DFT results

compound, symmetry, system, theory, remark, result
tungsten cobalt nickel silicide WCoNi2Si5, "Imm2, No. 44", -, PBEsol, -, electronic DOS in a window of about ±0.2 eV centered on the Fermi energy 0.545 states/eV per atom
intermetallic Pt2Pb5, "R-3m, No. 166", cell parameters taken from Pt2Sn5, BEEF-vdW, -, electronic DOS in a window of about ±0.2 eV centered on the Fermi energy 0.429 states/eV per atom
intermetallic YPdGa, "P-62m, No. 189", -, r²SCAN, -, electronic DOS in a window of about ±0.2 eV centered on the Fermi energy 0.626 states/eV per atom
intermetallic La3Ag2NiSn3, "P-62m, No. 189", -, MACE-MPA-0 (machine-learned potential), -, shear modulus (VRH average) 26.81 GPa; VRH Young's modulus 70.22 GPa; second-order elastic constant C11 90.38 GPa; second-order elastic constant C12 43.23 GPa; second-order elastic constant C13 50.02 GPa; second-order elastic constant C33 86.37 GPa
Ag4Ge, P4/nbm, -, PBEsol, doubtful, electronic DOS in a window of about ±0.2 eV centered on the Fermi energy 0.311 states/eV per atom
magnesium indium telluride MgIn2Te4, "I422, No. 97", P = 4 GPa, TASK, -, calculated band gap Eg 0.99 eV
HgLi2S3SeSi, "Cm, No. 8", Cm atomic arrangement with 50% mixed pairs, vdW-DF-C09, doubtful: it includes the strain energy of another functional's geometry, total energy with respect to the Cm configuration with 67% unlike-atom pairs 12.66 meV/atom
C23H11F5O2S2, P-1, at 1 GPa, rVV10, -, min. optical phonon freq. at Γ (imag. as negative) 40.28 cm⁻¹
Ca2V2Ni11Pd, I4/mmm, -, r²SCAN, -, cell length a 5.250 Å; unit-cell edge length c 14.62 Å; theoretical density 7.697 g/cm3; mean NN distance 2.497 Å; shortest V nearest-neighbour distance 2.480 Å; longest V–neighbour distance in the first coordination sphere 2.625 Å
HfTi3C3Si, R3m, -, HSE06, -, calculated band gap Eg 0.00 eV
Ni3Te2, Cmcm, -, r²SCAN, -, theoretical density 8.763 g/cm3; mean NN distance 2.543 Å; cell length a 3.750 Å; b 12.32 Å; unit-cell edge length c 7.073 Å; average first-shell bond length around the Ni site 2.711 Å
CaAs4, P21/c, -, HSE06, -, calculated band gap Eg 1.15 eV
calcium scandium bismuth oxide Ca2ScBiO6, "Fm-3m, No. 225", -, r²SCAN, -, cell volume per atom 13.7 Å3/atom
intermetallic CrCo2, "Cm, No. 8", -, PBEsol, -, magnetic moment 0.14 Bohr magnetons per atom
intermetallic TaPd, "P4/nmm, No. 129", -, LDA+SOC, -, bulk elastic modulus 241 GPa
TiCr2, Fd-3m, -, PBEsol, "doubtful: the k-mesh, or the interpolation on it, may be too coarse", electronic DOS in a window of about ±0.2 eV centered on the Fermi energy 0.550 states/eV per atom